Calculations on an O atom (bonded to 2 Ga and 2 Zn; to 2 Ga and 1 Zn without the defect; 3.09 Å from the defect) at interstitial H (charge -1; as a hydroxyl; nearest metals Ga at 2.3 Å, Zn at 2.6 Å, Zn at 2.7 Å, Ga at 2.7 Å and Ga at 3.4 Å) in amorphous Ga-Zn-O with Ga:Zn = 1:5 with LAK on r2SCAN geometries (remark: such values missed their lab check; a learned potential made the glass; metals trap two of the electrons, and in HSE06 such forms are almost never as stable as charge +1; the sign means little, as η is near 1) yield a ¹⁷O NMR quadrupolar coupling parameter C_Q of 4.02 MHz. With HSE06 on r2SCAN geometries, we obtain for an O atom (bonded to 3 Ga; 2.49 Å from the defect) at an O vacancy holding one H (charge +1; as H on metal; the missing O was bonded to 2 In and 1 Ga; nearest metals Ga at 1.9 Å, In at 2.1 Å, In at 2.4 Å, Ga at 3.0 Å and In at 3.1 Å) in amorphous In-Ga oxide (In:Ga = 2:1) (remark: such values missed their lab check; a learned potential made the glass) a ¹⁷O NMR quadrupolar coupling parameter C_Q of 5.78 MHz. With DFT-r2SCAN, we obtain for an O atom (bonded to 4 In; 2.78 Å from the defect) at interstitial H (charge +1; as a hydroxyl; nearest metals In at 2.4 Å, In at 2.7 Å, In at 2.7 Å, In at 2.8 Å and In at 2.8 Å) in amorphous In2O3 (a-In2O3) (remark: such values missed their lab check; a learned potential made the glass) a ¹⁷O NMR quadrupolar coupling parameter C_Q of 3.50 MHz and an EFG tensor asymmetry of 0.32. With DFT-r2SCAN, we obtain for an O atom (bonded to 2 In and 1 Zn; to 2 In and 2 Zn without the defect; 3.99 Å from the defect) at an O vacancy (charge +2; the missing O was bonded to 3 In and 1 Zn; nearest metals In at 2.3 Å, In at 2.3 Å, In at 2.6 Å, Zn at 2.7 Å and In at 3.3 Å) in amorphous In-Zn-O with In:Zn = 2:1 (remark: such values missed their lab check; a learned potential made the glass; includes a lasting rearrangement of the glass) a ¹⁷O NMR quadrupolar coupling parameter C_Q of 5.14 MHz and an EFG tensor asymmetry of 0.41. Calculations on an O atom (bonded to 2 In and 1 Ga; 3.31 Å from the defect) at an O vacancy holding one H (charge -1; as H on metal; the missing O was bonded to 4 In; nearest metals In at 2.0 Å, In at 2.0 Å, In at 2.5 Å, In at 2.5 Å and Zn at 3.4 Å) in amorphous InGaZnO_x (In/Ga/Zn molar ratio 10/1/1) with DFT-r2SCAN (remark: such values missed their lab check; a learned potential made the glass; it may ionize in a larger cell; metals trap two of the electrons, and in HSE06 such forms are almost never as stable as charge +1) yield a ¹⁷O NMR quadrupolar coupling parameter C_Q of 3.44 MHz and an EFG tensor asymmetry of 0.68. Calculations on an O atom (bonded to 1 In, 1 Ga and 1 Zn; 2.90 Å from the defect) at an O vacancy with one H 4.4 Å away (charge -1; as H on metal; the missing O was bonded to 3 In; the metals nearest to the vacant site are In at 1.5 Å, In at 2.2 Å, Ga at 2.5 Å, In at 2.7 Å and In at 3.5 Å) in amorphous InGaZnO_x (In/Ga/Zn molar ratio 3/1/2) with LAK on r2SCAN geometries (remark: such values missed their lab check; a learned potential made the glass; it may ionize in a larger cell; metals trap two of the electrons, and in HSE06 such forms are almost never as stable as charge +1; includes a lasting rearrangement of the glass) yield a ¹⁷O NMR quadrupolar coupling parameter C_Q of 3.44 MHz. Calculations on an O atom (bonded to 2 In and 1 Zn; 2.64 Å from the defect) at an O vacancy holding two H (charge 0; as two H on metals; the missing O was bonded to 3 In and 1 Zn; nearest metals In at 1.7 Å, Zn at 2.3 Å, In at 2.4 Å, In at 2.7 Å and In at 3.6 Å) in amorphous In-Zn oxide (In:Zn = 1:3) with LAK on r2SCAN geometries (remark: such values missed their lab check; a learned potential made the glass) yield a ¹⁷O NMR quadrupolar coupling parameter C_Q of -2.84 MHz. Calculations on an O atom (bonded to 1 In and 2 Ga; 2.70 Å from the defect) at an O vacancy (charge 0; the missing O was bonded to 3 Ga; nearest metals Ga at 1.6 Å, Ga at 2.5 Å, Zn at 2.6 Å, Ga at 2.6 Å and Ga at 3.3 Å) in amorphous InGaZnO_x (In/Ga/Zn molar ratio 1/3/2) with HSE06 on r2SCAN geometries (remark: such values missed their lab check; a learned potential made the glass; the sign means little, as η is near 1) yield a ¹⁷O NMR quadrupolar coupling parameter C_Q of -3.48 MHz.